Q: What does ωB97X-D3(BJ) give for the association complex formed by ZrHF3 and BH3 in the gas phase before they exchange ligands to yield ZrH2F2 and BH2F (calculated as a singlet)?
A: The H-B Mayer bond order (additional bond between the two reactants) is 0.73 and the total Hirshfeld charge on the first reactant's atoms is 0.14 e.

Q: What does ωB97X-D3(BJ) give for the product complex for the gas-phase ligand-exchange reaction InH2(CH3) + BH3 → InH3 + BH2CH3 (calculated as a singlet)?
A: The H-B Mayer bond order (additional bond between the two reactants) is 0.60 and the total Hirshfeld charge on the first reactant's atoms is 0.29 e.

Q: What does ωB97X-D3(BJ) give for the association complex formed by NbH2F3 and BH3 in the gas phase before they exchange ligands to yield NbH3F2 and BH2F (calculated as a singlet)?
A: The H-B Mayer bond order (additional bond between the two reactants) is 0.70 and the total Hirshfeld charge on the first reactant's atoms is 0.12 e.

Task: estimate the ωB97X-D3(BJ) result for the reactant complex of the gas-phase ligand exchange ZrH2Cl2 + BH3 → ZrH3Cl + BH2Cl (singlet).
Answer: H-B Mayer bond order (additional bond between the two reactants) 0.69 and total Hirshfeld charge on the first reactant's atoms 0.13 e

Task: estimate the ωB97X-D3(BJ) result for the reactant complex of the gas-phase ligand exchange NbH2Cl3 + BH3 → NbH3Cl2 + BH2Cl (singlet).
Answer: H-B Mayer bond order (additional bond between the two reactants) 0.61 and total Hirshfeld charge on the first reactant's atoms 0.11 e